{"compound": "CaP (calcium monophosphide)", "space_group": "P-62m", "system": "(10-11) face, half a plane of Ca termination above CaP, from the bulk band edges", "method": "HSE06 hybrid DFT", "conduction band minimum below the vacuum level [eV]": 1.9}
{"compound": "(001)-oriented GaRh2BaGe surface", "space_group": "I4mm", "system": "half a plane of Ba termination above Ge and, on the other side, half a plane of Ba termination above Ga", "method": "r2SCAN meta-GGA", "average surface energy of the two slab faces [J/m2]": 0.81, "mean direction-averaged surface stress (tensile positive) [N/m]": 0.3}
{"compound": "(021)-oriented ScSe5 surface", "space_group": "Cmcm", "system": "half a plane of Se termination above Se", "method": "r2SCAN+rVV10", "isotropic surface stress f (tensile positive) [N/m]": -0.6}
{"compound": "brannerite-type magnesium metavanadate", "space_group": "C2/m", "system": "vanadium-on-Mg antisite, under the most favorable growth conditions for the defect", "method": "r2SCAN with HSE06 band edges", "E_form at the VBM (q = +2) [eV]": -4.04, "E_form at the VBM (q = +1) [eV]": -2.01, "E_form at the VBM (q = 0) [eV]": 0.99}
{"compound": "Sn2BeMgP4", "space_group": "I-4", "system": "Fe atom occupying a Sn lattice site (Fe_Sn), Wyckoff position 2b at (0, 0, 0.5)", "method": "r2SCAN with HSE06 band edges", "unpaired-spin count for q = +1": 3, "unpaired-spin count for q = -1": 5, "unpaired-spin count for q = -2": 4}
{"compound": "diamond cubic silicon", "space_group": "Fd-3m", "system": "Li–O complex (Li_i–O_i)", "method": "HSE06 hybrid DFT", "pairing energy (Fermi energy at the valence band edge, > 0 is attractive) [eV]": 0.40, "pairing energy (Fermi energy at mid-gap, > 0 is attractive) [eV]": 0.40, "pairing energy (Fermi energy at the conduction band edge, > 0 is attractive) [eV]": 0.40, "pairing energy (neutral defects, > 0 is attractive) [eV]": 0.40}
{"compound": "Ga2TeSe2", "space_group": "I41md", "method": "r2SCAN+rVV10", "energy above the hull (EAH) [meV/atom]": 0.0, "atomization energy per atom [eV/atom]": 3.39, "density [g/cc]": 4.99, "formation energy with SOC [eV/atom]": -0.597}
{"compound": "Mn3SiO4F2", "space_group": "Pnma", "system": "(010) surface, ending in Mn over F, from the bulk band edges", "method": "r2SCAN+U", "conduction band minimum below the vacuum level [eV]": 2.2}
{"compound": "(110)-oriented AgMg11Sr surface", "space_group": "C2/m", "system": "Mg termination above Mg and Mg3Ag", "method": "r2SCAN meta-GGA", "electron work function [eV]": 3.6}
{"compound": "(010)-oriented TaZnO3 surface", "space_group": "P-1", "system": "Ta termination above half a plane of O and Zn", "method": "r2SCAN meta-GGA", "outward relaxation of surface Ta atoms relative to the slab center [Å]": -0.75}
{"compound": "alpha-cristobalite GeO2", "space_group": "P41212", "system": "(001) surface, ending in O over Ge, from the bulk band edges", "method": "r2SCAN meta-GGA", "conduction band minimum below the vacuum level [eV]": 5.6}
{"compound": "Zn3CdSe4", "space_group": "P-4m2", "system": "Cd vacancy (V_Cd)", "method": "r2SCAN+rVV10 with HSE06 band edges", "zero-phonon line for electron capture in charge state -1 [eV]": 1.20}
{"compound": "As2Se3", "space_group": "C2/m", "system": "Sn on As's site, site 4i at 0.3 0 0.86", "method": "r2SCAN+rVV10 with HSE06 band edges", "remark": "further charges may be stable", "unpaired-spin count for q = +1": 0.00, "unpaired-spin count for q = 0": 1}
{"compound": "Ga3InN4", "space_group": "Cm", "system": "Ga vacancy (V_Ga), 2a position, fractional coordinates 0.75, 0, 0.09, equilibrated with the crystal's decomposition phases", "method": "r2SCAN with HSE06 band edges", "remark": "further charges may be stable", "defect formation energy E^f for a mid-gap Fermi level [eV]": 5.91}
{"compound": "La6Ir3Au2", "space_group": "C2/m", "system": "(001) surface, ending in 3 La over 3 Ir", "method": "r2SCAN meta-GGA", "electron work function [eV]": 2.7}
{"compound": "Al3GaN4", "space_group": "Pmn2_1", "system": "Si atom occupying an Al lattice site (Si_Al), 2a (0, 0.83, 0.5), allowed μi giving the lowest defect ΔHf", "method": "r2SCAN with HSE06 band edges", "defect formation energy E^f for a mid-gap Fermi level [eV]": -0.24}
{"compound": "(10-10)-oriented V2MgAg2BaO8 surface", "space_group": "P-3", "system": "AgO (out of AgVO2) termination above VO (out of AgVO2) and O, from the bulk band edges", "method": "r2SCAN meta-GGA", "conduction band minimum below the vacuum level [eV]": 3.2}
{"compound": "Ga2MgSiAs4", "space_group": "I-42m", "system": "Li atom occupying a Mg lattice site (Li_Mg)", "method": "r2SCAN with HSE06 band edges", "remark": "further charges may be stable", "unpaired-spin count for q = 0": 1, "unpaired-spin count for q = -1": 0.00}
{"compound": "InZnAgSe3", "space_group": "Cm", "system": "In vacancy (V_In), under the most favorable growth conditions for the defect", "method": "r2SCAN+rVV10 with HSE06 band edges", "remark": "further charges may be stable", "E_form at the VBM (q = +1) [eV]": 2.19, "E_form at the VBM (q = -1) [eV]": 2.61, "E_form at the VBM (q = -2) [eV]": 2.79, "E_form at the VBM (q = -3) [eV]": 3.88}
{"compound": "Bi2NiMnO6 (bismuth nickel manganese oxide)", "space_group": "C2/c", "system": "(111) face, O (out of Bi2O2) termination above Bi2O (out of Bi2O2) and O, from the bulk band edges", "method": "r2SCAN+U", "VBM depth below vacuum [eV]": 5.2}
{"compound": "Nb2TaIn2S6", "space_group": "R32", "method": "r2SCAN+rVV10", "layer strain upon isolation from the bulk [%]": 0.0, "interlayer distance in the bulk crystal [Å]": 8.16, "distance of closest approach between atoms of different layers [Å]": 3.45}
{"compound": "(10-2)-oriented CrPb2F7 surface", "space_group": "P2_1/c", "system": "F termination above F, F and F", "method": "r2SCAN+U", "outward relaxation of surface F atoms relative to the slab center [Å]": -0.34}
{"compound": "Tb3CuSiSe7", "space_group": "P63", "system": "interstitial H", "method": "r2SCAN with HSE06 band edges", "remark": "further charges may be stable; 4f levels left out", "(1+/1-) thermodynamic transition level above the valence band edge [eV]": 1.00, "(1+/1-) thermodynamic transition level below the conduction band edge [eV]": 1.35}
{"compound": "(110)-oriented PbCdK2 surface", "space_group": "Cmcm", "system": "K termination above Pb, from the bulk band edges", "method": "r2SCAN meta-GGA", "conduction band minimum below the vacuum level [eV]": 2.0}